First-principles data

H2S adsorbed on an α-cristobalite SiO2(101) slab carrying 4.9 Si-H per nm², molecular adsorption, coverage 0.61 nm⁻² / RPA@PBEsol//r2SCAN+rVV10 (remark: not checked against measurements) / binding energy to the surface (negative if bound) -0.14 eV
cyclo[CH(CH2CH3)CH2CH2CH2CH2] adsorbed on Al-terminated RuAl(100) / optB88-vdW//rev-vdW-DF2 (remark: the same calculation in rev-vdW-DF2 missed its lab check) / ΔE_ads (negative for stable adsorption) -0.67 eV / formation energy relative to CH4(g) and H2(g) 3.98 eV
H2S adsorbed on β-Si3N4(0001) carrying 6.0 Cl atoms and 6.0 NH groups per square nanometre, molecular adsorption, coverage 0.67 nm⁻² / HSE06-D3//r2SCAN+rVV10 (remark: not checked against measurements) / binding energy to the surface (negative if bound) -0.20 eV
(benzene)(1,3-cyclohexadiene)ruthenium adsorbed on hydroxylated α-Al2O3(0001), with 15.3 bridging OH per nm², coverage 0.73 per nm², intact / rev-vdW-DF2//r2SCAN+rVV10 (remark: not checked against measurements) / binding energy to the surface (negative if bound) -0.71 eV
Mo(110) with adsorbed CH3CCCCH / optB88-vdW//rev-vdW-DF2 (remark: the same calculation in rev-vdW-DF2 missed its lab check) / ΔE_ads (negative for stable adsorption) -5.33 eV / formation energy relative to CH4(g) and H2(g) 3.68 eV
SiMe3F adsorbed on Ir(111), with a quarter layer of O in fcc hollows (2×2), molecular adsorption, coverage 0.98 nm⁻² / rev-vdW-DF2 (remark: not checked against measurements) / binding energy to the surface (negative if bound) -0.52 eV
Mo(C6H6)2 on the diamond (100) (2×1) reconstructed surface with each dimer atom capped by one H, molecular adsorption, coverage 0.99 nm⁻² / HSE06-D3//r2SCAN+rVV10 (remark: not checked against measurements) / binding energy to the surface (negative if bound) -0.54 eV
cyclo-[C(C(CH3)2)CHCHC(CH2)CHCH] on Ru(0001) / rev-vdW-DF2 (remark: this method missed its lab check) / ΔE_ads (negative for stable adsorption) -4.46 eV / formation energy relative to CH4(g) and H2(g) 6.28 eV
SiH3(NEt2) adsorbed on hydroxylated monoclinic HfO2(-111), with 2.3 terminal OH and 2.3 bridging OH per nm², coverage 0.76 per nm², intact / RPBE-D3//r2SCAN+rVV10 (remark: not checked against measurements) / binding energy to the surface (negative if bound) -0.98 eV
Si(OEt)4 adsorbed on hydroxylated monoclinic ZrO2(-111), with 4.5 bridging OH per nm², molecular adsorption, coverage 0.75 nm⁻² / rev-vdW-DF2//r2SCAN+rVV10 (remark: not checked against measurements; a bond of the surface opens) / binding energy to the surface (negative if bound) -2.09 eV
CO2 adsorbed on the Rh(111) surface precovered with 9.9 × 10^14 O atoms/cm², lateral cell area: 1.01 nm² / r2SCAN+rVV10//rev-vdW-DF2 (remark: the same calculation in rev-vdW-DF2 missed its lab check on clean surfaces; the search may have missed a lower arrangement of the layer; the slab's lower magnetic state isn't used) / ΔE_ads (negative for stable adsorption) -0.30 eV / adsorption energy penalty vs. the clean surface (positive = weaker binding) -0.03 eV
Si(100)-(2×1) with one Cl on each dimer atom and adsorbed CO2, molecular adsorption, coverage 0.85 nm⁻² / r2SCAN+rVV10 (remark: not checked against measurements) / binding energy to the surface (negative if bound) -0.15 eV
SiHCl3 adsorbed on a bare anatase TiO2(101) slab, molecular adsorption, coverage 0.86 nm⁻² / RPBE-D3//r2SCAN+rVV10 (remark: not checked against measurements; at best metastable, as a reacted form is lower in r2SCAN+rVV10) / binding energy to the surface (negative if bound) -0.57 eV
MeSH adsorbed on TiN(111), with a full layer of O in the places of the next N, molecular adsorption, coverage 1.08 nm⁻² / RPBE (remark: not checked against measurements; the slab relaxes otherwise than in r2SCAN+rVV10; an idealized termination) / binding energy to the surface (negative if bound) -0.04 eV
Si-terminated hexagonal MoSi2(10-11) with adsorbed PF3 / r2SCAN+rVV10//rev-vdW-DF2 (remark: the same calculation in rev-vdW-DF2 missed its lab check) / ΔE_ads (negative for stable adsorption) -1.36 eV / formation energy relative to HF(g), PH3(g) and H2(g) -2.76 eV
adsorbed MoO2 on β-phase Mo2N(001) with a mixed Mo–N termination / rev-vdW-DF2 (remark: this method missed its lab check) / ΔE_ads (negative for stable adsorption) -6.32 eV / formation energy relative to Mo(s), H2O(g) and H2(g) -2.05 eV
Al(iPr-amd)Cl2(ads) on CoAl(110) (Al/Co surface plane), iPr-amd: N,N'-diisopropylacetamidinate / r2SCAN+rVV10//rev-vdW-DF2 (remark: the same calculation in rev-vdW-DF2 missed its lab check; the program warned about an electronic state; the slab's lower magnetic state isn't used) / ΔE_ads (negative for stable adsorption) -1.95 eV / ΔE_f (vs. Al(s), CH4(g), NH3(g), HCl(g), H2(g)) 1.81 eV